Compound & Space group & Functional & Result \\
\hline
Ag2HgTiS4 & I-4, No. 82 & r²SCAN+rVV10 & volume per atom 23 A^3/atom \\
PbBa$_2$ & P6$_3$/mmc, hexagonal & DFT (r2SCAN) & theoretical density 6.20 g/cm^3; energy relative to competing phases 46 meV atom⁻¹; E$_{coh}$ 3.00 eV/atom; N(E$_F$) 0.08 per eV per atom \\